Calculated properties

Q: What does r²SCAN+U give for K2CoF6 in Fm-3m?
A: The theoretical least direct gap is 2.37 eV.

Task: estimate the r²SCAN result for Sc5Co2PdIn2 in P4/mbm.
Answer: states at the Fermi level 0.56 per eV per atom

Q: What does r²SCAN+rVV10 shifted to the HSE06 gap give for Cs2Li2SnCl6 in C2/m?
A: The refractive index at long wavelengths is 1.74, the electronic permittivity is 3.04, the refractive index at 589 nm is 1.79, the birefringence at long wavelengths is 0.035, the birefringence at 589 nm is 0.038 and the Abbe number is 24.

Task: estimate the r²SCAN+rVV10 result for La3CTe in P2_1/m.
Answer: elastic constant (C44) 25.2 GPa, elastic constant (C55) 14.0 GPa, elastic constant (C66) 44.2 GPa, elastic constant (C15) 1.5 GPa, elastic constant (C25) -1.6 GPa and elastic constant (C35) -2.2 GPa

Q: What does r²SCAN+rVV10 give for In2ZrCl5F in I4mm?
A: The nearest neighbours (Zr–F) is 1.95 Å, the nearest neighbours (Zr–Cl) is 2.48 Å and the nearest neighbours (In–Cl) is 3.27 Å.

Task: estimate the r²SCAN result for TiTaAlC in P-3m1.
Answer: interband ε2 (0.5 eV) 44, interband ε2 (0.75 eV) 35, interband ε2 (1 eV) 31, interband ε2 (1.25 eV) 27, interband ε2 (1.5 eV) 23 and interband ε2 (2 eV) 16

Task: estimate the r²SCAN result for SrCa14La in P4/mmm.
Answer: electrons per atom (filled shells, La 5d) 3.0, band centre from the Fermi level (filled shells, La 5d) -0.68 eV and electrons per atom (filled shells, La 4f) 0.040

Task: estimate the r²SCAN result for Sr3IrSn3 in C2/m.
Answer: electrons per atom (filled shells, Ir 5d) 8.4, band centre from the Fermi level (filled shells, Ir 5d) -2.17 eV, electrons per atom (filled shells, Sn 5s) 1.6, band centre from the Fermi level (filled shells, Sn 5s) -7.31 eV, electrons per atom (filled shells, Sn 5p) 3.4 and band centre from the Fermi level (filled shells, Sn 5p) -2.08 eV